According to r²SCAN+U and HSE06, Fe8 Mn1 O16 Zn3 in #115 has a highest electromechanical coupling k² in the thickness-shear mode of 0.1 %, a largest thin-film piezoelectric coefficient e31,f of 0.10 C m⁻² and a maximum energy harvesting figure of merit of 0.07 GPa.

At the r²SCAN+rVV10 and r²SCAN level, Bi1 Ca2 Mg1 Sb1 in #36 shows a highest electromechanical coupling k² in the thickness-shear mode of 11.5 %, a largest thin-film piezoelectric coefficient e31,f of 1.03 C m⁻² and a maximum energy harvesting figure of merit of 4.4 GPa.

According to DFT-r2SCAN, DyPtSb in F-43m has a highest electromechanical coupling k² in the thickness-shear mode of 1.2 %, a largest thin-film piezoelectric coefficient e31,f of 0.38 C m⁻² and a maximum energy harvesting figure of merit of 0.86 GPa.

According to r²SCAN and PBEsol+U, Cr1 Ge1 O6 Pd1 in #102 has a highest electromechanical coupling k² in the thickness-shear mode of 0.1 %, a largest thin-film piezoelectric coefficient e31,f of 0.15 C m⁻² and a maximum energy harvesting figure of merit of 0.11 GPa.

According to r²SCAN+rVV10 and r²SCAN, Ag3 Nb1 Se2 Te2 in #35 has a highest electromechanical coupling k² in the thickness-shear mode of 2.0 %, a largest thin-film piezoelectric coefficient e31,f of 0.14 C m⁻² and a maximum energy harvesting figure of merit of 0.33 GPa.

At the r²SCAN+U and PBEsol+U level, orthorhombic Ca3Mn2O7 in #36 shows a highest electromechanical coupling k² in the thickness-shear mode of 0.3 %, a largest thin-film piezoelectric coefficient e31,f of 0.32 C m⁻² and a maximum energy harvesting figure of merit of 0.4 GPa.

According to DFT-r2SCAN, Ge1 O6 Sb1 Sc1 in #102 has a highest electromechanical coupling k² in the thickness-shear mode of 0.1 %, a largest thin-film piezoelectric coefficient e31,f of 0.15 C m⁻² and a maximum energy harvesting figure of merit of 0.18 GPa.

At the r²SCAN+rVV10 and r²SCAN level, Ag2 Hg1 S4 Sn1 in #31 shows a highest electromechanical coupling k² in the thickness-shear mode of 9.5 %, a largest thin-film piezoelectric coefficient e31,f of 0.71 C m⁻² and a maximum energy harvesting figure of merit of 4.1 GPa.

According to DFT-r2SCAN, SrWON2 in Pca21 has a highest electromechanical coupling k² in the thickness-shear mode of 19.3 %, a largest thin-film piezoelectric coefficient e31,f of 2.30 C m⁻² and a maximum energy harvesting figure of merit of 14.5 GPa.

According to DFT-r2SCAN, silver sesquioxide (Ag2O3) in #43 has a highest electromechanical coupling k² in the thickness-shear mode of 1.3 %, a largest thin-film piezoelectric coefficient e31,f of 0.29 C m⁻² and a maximum energy harvesting figure of merit of 1.1 GPa.

At the DFT-r2SCAN level, Bi1 La1 O8 V2 in #119 shows a highest electromechanical coupling k² in the thickness-shear mode of 5.9 %, a largest thin-film piezoelectric coefficient e31,f of 1.62 C m⁻² and a maximum energy harvesting figure of merit of 5.4 GPa.

At the DFT-r2SCAN level, AgCu2PS4 in I-42m shows a highest electromechanical coupling k² in the thickness-shear mode of 4.6 %, a largest thin-film piezoelectric coefficient e31,f of 0.39 C m⁻² and a maximum energy harvesting figure of merit of 1.7 GPa.

According to DFT-r2SCAN, Cu1 Nd3 S7 Sn1 in #173 has a highest electromechanical coupling k² in the thickness-shear mode of 25.8 %, a largest thin-film piezoelectric coefficient e31,f of 1.72 C m⁻² and a maximum energy harvesting figure of merit of 15.8 GPa.

According to r²SCAN+rVV10 and r²SCAN, zinc indium telluride (ZnIn2Te4) in #121 has a highest electromechanical coupling k² in the thickness-shear mode of 1.0 %, a largest thin-film piezoelectric coefficient e31,f of 0.18 C m⁻² and a maximum energy harvesting figure of merit of 0.3 GPa.

According to r²SCAN+rVV10 and HSE06, Fe2 S1 Se1 in #99 has a highest electromechanical coupling k² in the thickness-shear mode of 0.1 %, a largest thin-film piezoelectric coefficient e31,f of 0.10 C m⁻² and a maximum energy harvesting figure of merit of 0.21 GPa.

According to r²SCAN+rVV10 and r²SCAN, iodine dioxide fluoride (IO2F) in #19 has a highest electromechanical coupling k² in the thickness-shear mode of 22.2 %, a largest thin-film piezoelectric coefficient e31,f of 1.00 C m⁻² and a maximum energy harvesting figure of merit of 9.8 GPa.